DFT results

C3Si [P3m1, no. 156] by GGA-PBE → softest optical mode frequency at q = 0 (negative if unstable) 324.8 cm^-1
ordered Zr0.5Ti0.5O2 [I-4m2, no. 119], ε = +1% along [110], all other strain components zero by rigid-ion Morse (force field) → softest optical mode frequency at q = 0 (negative if unstable) 202.2 cm^-1
LiBr, sheet, +0.8% biaxial strain in its plane by PBE+D4 → softest optical mode frequency at q = 0 (negative if unstable) 62.47 cm^-1
WSSe [P-3m1], -0.75% uniaxial strain along [11-20] by PBE+D3(BJ) → softest optical mode frequency at q = 0 (negative if unstable) 27.91 cm^-1, average ε∞ 12.38, mean long-wavelength refractive index 3.518
ordered LiTa0.5Nb0.5O3 [C2, no. 5] by SevenNet-l3i5+D3(BJ) (machine-learned potential) → softest optical mode frequency at q = 0 (negative if unstable) 35.26 cm^-1
Ag4OS [P-43m] by GGA-PBEsol → softest optical mode frequency at q = 0 (negative if unstable) 17.98 cm^-1
TiS2 [P63/mmc, no. 194], uniaxial strain ∥ [0001]: -1.5% by r2SCAN+rVV10 → softest optical mode frequency at q = 0 (negative if unstable) 27.95 cm^-1
orthorhombic SiSe2 [Ibam, no. 72], -1.5% biaxial strain parallel to (100) by r2SCAN+D3(BJ) → softest optical mode frequency at q = 0 (negative if unstable) 52.05 cm^-1
CsH2PO4 [P21, no. 4], -0.8% biaxial strain parallel to (001) by GGA-PBEsol → softest optical mode frequency at q = 0 (negative if unstable) 23.52 cm^-1, average ε∞ 2.461, mean long-wavelength refractive index 1.569 [experiment: unstrained CsH2PO4 (P21/m): refractive index 1.524 (at 589 nm, greatest principal value, optical microscopy)]
ordered Ga0.4Al0.6N [R3m, no. 160] by SevenNet-l3i5 (machine-learned potential) → softest optical mode frequency at q = 0 (negative if unstable) 93.62 cm^-1
thenardite (Na2SO4) by r²SCAN → softest optical mode frequency at q = 0 (negative if unstable) 83.60 cm^-1
CuAl [P-6m2, no. 187], ε = -2.25% along [0001], all other strain components zero by LDA → softest optical mode frequency at q = 0 (negative if unstable) 197.4 cm^-1
Li6CdIn5 [P3m1, no. 156] by MACE-MPA-0 (machine-learned potential) → softest optical mode frequency at q = 0 (negative if unstable) 29.69 cm^-1
HfZrO4 [P-4m2] by GGA-PBE (remark: doubtful) → softest optical mode frequency at q = 0 (negative if unstable) 67.21 cm^-1
NiAs-type CrSb, under 15 GPa by GGA-PBE → softest optical mode frequency at q = 0 (negative if unstable) 164.7 cm^-1
TaVN2 [P3m1, no. 156] by GGA-PBE → softest optical mode frequency at q = 0 (negative if unstable) 115.5 cm^-1